| compound | space group | theory | result |
|---|---|---|---|
| Rb₂USCl₅ | I4mm, No. 107 | r²SCAN+U | electron mass (in the ab plane) 5.0 m_e |
| CsTlCaBr₆ | P312, No. 149 | r²SCAN+rVV10 | electron mass (in the ab plane) 1.1 m_e; electron mass (along c) 1.2 m_e |
| NaLiCdTe₂ | P3m1, No. 156 | r²SCAN+rVV10 | electron mass (in the ab plane) 0.14 m_e; electron mass (along c) 0.21 m_e |
| K3Ti2TaO8 | P-3m1 | r²SCAN | electron mass (in the ab plane) 1.0 m_e; electron mass (along c) 3.1 m_e |
| C16H14N2O | P21/m | r²SCAN+rVV10 | electron mass (along a) 3.0 m_e; electron mass (along b) 4.5 m_e |
| C₁₈H₁₂Br₂S₄ | P2₁/c, No. 14 | r²SCAN+rVV10 | electron mass (along a) 1.5 m_e; electron mass (along b) 2.3 m_e; electron mass (normal to the ab plane) 6.0 m_e |
| Rb2Cu2MnCl6 | C2/m | r²SCAN+U+rVV10 | electron mass (along b) 0.37 m_e; electron mass (at 16° from c) 0.52 m_e; electron mass (at 16° from the normal to the bc plane) 0.56 m_e |
| K₂NiVSe₄ | Fddd, No. 70 | r²SCAN+rVV10 | electron mass (along a) 3.6 m_e; electron mass (along b) 14 m_e |